First-principles data

## Ra3PbSe4 (Cmmm)
r²SCAN+rVV10 results
E_f: -1.82 eV/atom

## monoclinic GaSnF₅ (C2/c)
r2SCAN meta-GGA results
E_above_hull: 20 meV per atom
atomisation energy per atom: 4.17 eV/atom
crystal density: 4.81 g/cm³
formation enthalpy with spin-orbit coupling: -2.664 eV/atom

## CsRb2LuTe3 (C2/m)
r²SCAN+rVV10 results
mean Bader basin volume V_Bader of Cs: 42.6 Å^3
mean Bader basin volume V_Bader of Rb: 32.5 Å^3
mean Bader basin volume V_Bader of Lu: 18.7 Å^3
mean Bader basin volume V_Bader of Te: 64.5 Å^3

## orthorhombic NaNi₂CoF₈ (Cmmm)
r²SCAN+U results
E_f: -2.37 eV/atom

## triclinic lanthanum tantalum oxynitride (P1)
r2SCAN meta-GGA results
energy separation ΔE to the next valence band: 0.03 eV

## tetragonal Ba₂PdAu (P4/mmm)
r2SCAN meta-GGA results
volume-normalized absorption cross section of a small nanosphere in water (400–700 nm): 21 μm²/μm³
volume-normalized absorption cross section of a small nanosphere in water (700–1350 nm): 9.6 μm²/μm³

## tetragonal Rb₂CaYbSb₂ (P4̄m2)
r²SCAN+rVV10 results
Vzz(Rb): -0.33 ×10²¹ V/m²
electric field gradient asymmetry η at the rubidium nucleus: 0.52
size of the Rb NMR quadrupolar coupling CQ: 1.07 MHz
max. NQR freq. (Rb): 0.556 MHz
Vzz(Ca): 1.52 ×10²¹ V/m²
electric field gradient asymmetry η at the calcium nucleus: 0.00

## Ag2SeO4 (I-42m)
r²SCAN shifted to the HSE06 gap results
zero-frequency electronic refractive index: 1.87
electronic dielectric constant: 3.51
n at 589 nm: 1.92
optical birefringence (λ → ∞): 0.024
birefringence at 589 nm: 0.034
direct optical absorption onset E_onset at 1 μm⁻¹: 3.11 eV

## Sc2GaC (P63/mmc)
r2SCAN meta-GGA results
bare intraband plasma frequency ħω_p: 3.84 eV
smallest principal value of unscreened ħω_p: 0.76 eV
lowest plasmon frequency: 13.06 eV
localized surface plasmon resonance quality factor −ε1/ε2 at 633 nm: 0.10
fraction of incident sunlight absorbed by an opaque specimen: 47 %
daylight transmittance of a 10 nm film: 37 %

## rhombohedral SrAu₆Ge (R3̄m)
r2SCAN meta-GGA results
CIELAB lightness: 83
CIELAB a*: 1
b* value: 2
C*ab: 3

## BaNi2Sn2 (P4/nmm)
r2SCAN meta-GGA results
n(Ba 5p) per atom summed over filled states: 6.0
DOS-weighted average of E − EF over occupied Ba 5p states: -13.23 eV
n(Ni 3d) per atom summed over filled states: 9.0
DOS-weighted average of E − EF over occupied Ni 3d states: -1.54 eV
n(Sn 5s) per atom summed over filled states: 1.6
DOS-weighted average of E − EF over occupied Sn 5s states: -7.39 eV

## GdMgAu (P-62m)
r2SCAN meta-GGA results
n(Gd 5d) per atom summed over filled states: 2.4
DOS-weighted average of E − EF over occupied Gd 5d states: -2.10 eV
n(Gd 4f) per atom summed over filled states: 7.0
DOS-weighted average of E − EF over occupied Gd 4f states: -5.75 eV
n(Au 5d) per atom summed over filled states: 9.6
DOS-weighted average of E − EF over occupied Au 5d states: -5.14 eV

## MgRhAl3 (Pnma)
r2SCAN meta-GGA results
E_f: -0.47 eV/atom

## Ni4Au (I4/m)
r2SCAN meta-GGA results
E_f: 0.10 eV/atom

## triclinic AuAsAt (P1̄)
r²SCAN + spin-orbit coupling results
VB spin splitting: 0.00 meV
valence-band spin-splitting coefficient α: 0.00 eV Å
conduction-band spin splitting Δc: 0.00 meV
conduction band spin splitting parameter αc: 0.00 eV Å

## trigonal PbHgNpBr₆ (P3̄1c), Np-237 Mossbauer data
r²SCAN+rVV10 results
Np Mössbauer shift δ (w.r.t. NpAl₂): 1 mm/s

## perovskite YGaO₃ (Pnma)
GW (G0W0@r²SCAN) results
calculated minimum direct band gap: 6.43 eV
quasi-particle pole strength at the valence band top: 0.79
Z(CBM): 0.84
calculated band gap with SOC: 6.42 eV
calculated minimum vertical band gap in the presence of SOC: 6.42 eV

## tetragonal LaMg₉Pd₂ (I4₁/amd)
r2SCAN meta-GGA results
E_f: -0.31 eV/atom

## monoclinic Rb₂BaAs₂O₆ (C2/m)
r2SCAN meta-GGA results
density-of-states mass of conduction electrons: 1.3 m0
effective density of states at the conduction band edge at room temperature: 3.8e+19 per cm³
energy distance from the lowest conduction band to the next: 1.03 eV
hole eff. mass: 1.7 m0
valence-band density-of-states effective mass: 3.7 m0
effective density of states in the valence band at room temperature: 1.8e+20 per cm³

## monoclinic NiRhIr (C2/m)
r2SCAN meta-GGA results
electronic density of states N(EF) with SO coupling: 1.28 per eV per atom
atomisation energy per atom including spin-orbit effects: 5.39 eV/atom

## CuMg14VO16 (Pmmm)
r²SCAN+U results
magnetic moment: 0.06 μ_B/atom

## tetragonal MnOF (P4₁2₁2)
r²SCAN+U results
stiffness coefficient c11: 202 GPa
stiffness coefficient c12: 151 GPa
stiffness coefficient c13: 137 GPa
stiffness coefficient c33: 281 GPa
stiffness coefficient c44: 82.5 GPa
stiffness coefficient c66: 138 GPa

## LaMgIr2Ge2 (P-3m1)
r2SCAN meta-GGA results
volume-normalized absorption cross section of a small nanosphere in water (400–700 nm): 21 μm²/μm³
volume-normalized absorption cross section of a small nanosphere in water (700–1350 nm): 6.2 μm²/μm³

## tetragonal VMnPd₂ (P4/mmm)
r2SCAN meta-GGA results
magnetisation μ0M: 0.34 T
spin polarization at the Fermi level: -80 %